DFT results

At the HISS level, a Ga vacancy near the interface of SiO2 on the polar faces of Al0.25Ga0.75N (3.9 Å into the Al0.25Ga0.75N from interface 2, the N face, (000-1), of Al0.25Ga0.75N against SiO2, at a site bonded to 4 N) (remark: one site in one model; the defect moves or rebonds away from this site; includes a wider rearrangement of the stack; not converged with the cell's size; the same calculation in HSE06 missed its lab check) shows a transition level above valence band of Al0.25Ga0.75N (+4/+3) of 0.52 eV.

According to TASK, an N vacancy with added Cl near the interface of Si<sub>3</sub>N<sub>4</sub> on the polar faces of Al<sub>0.25</sub>Ga<sub>0.75</sub>N (1.2 Å into the amorphous Si3N4 from interface 1, the metal face, (0001), of Al0.25Ga0.75N against Si3N4) (remark: one site in one model; a metastable level in HSE06; includes a wider rearrangement of the stack; the same calculation in HSE06 missed its lab check) has a transition level above valence band of Al0.25Ga0.75N (+1/0) of 2.45 eV.

According to HISS, near-interfacial oxygen vacancy in the Al<sub>2</sub>O<sub>3</sub>/Al<sub>0.25</sub>Ga<sub>0.75</sub>N(0001) system (3.1 Å into the amorphous Al2O3 from interface 1, the Ga face, (0001), of Al0.25Ga0.75N against Al2O3, at a site bonded to 3 Al) (remark: one site in one model; not converged with the cell's size; a lower structure may be missing; the same calculation in HSE06 missed its lab check) has a transition level above valence band of Al0.25Ga0.75N (+2/0) of 3.54 eV.

According to DFT-HSE06, a near-interface V_Al in a pseudomorphic Al<sub>0.25</sub>Ga<sub>0.75</sub>N/GaN(0001) heterostructure (1.6 Å into the Al0.25Ga0.75N from interface 1, the Ga face, (0001), of GaN against Al0.25Ga0.75N, at a site bonded to 4 N) (remark: one site in one model; the defect moves or rebonds away from this site; this method missed its lab check) has a transition level above valence band of Al0.25Ga0.75N (+3/0) of 1.09 eV and a transition level below conduction band of Al0.25Ga0.75N (+3/0) of 2.63 eV.